| compound | system | method | remark | result |
|---|---|---|---|---|
| Sb-for-Si substitution at an undercoordinated Si site (three Si–N back bonds, one dangling bond) near the interface in SiO₂-capped Si₃N₄ | z = 6.8 Å into amorphous Si₃N₄, with z = 0 at interface 1 | TASK | one site in one model; a metastable level in HSE06; the defect moves or rebonds away from this site; the same calculation in HSE06 missed its lab check | -1/-2 trap level above the valence band edge of amorphous Si₃N₄ 2.22 eV |
| aqueous oxidation of the Si-C bond of Si(OH)3-CH2SiH3 (a cluster model of SiC or SiCO) by H2O2 | stepwise oxidative pathway, 1 M etchant, 3 added explicit waters | PBE0-D3(BJ)/SMD//B3LYP-D4 | this method missed its lab check; the change with temperature is unreliable | base-10 logarithm of the per-bond Eyring rate in s⁻¹ at 80 °C and an etchant concentration of 1 mol L⁻¹ -11.1 |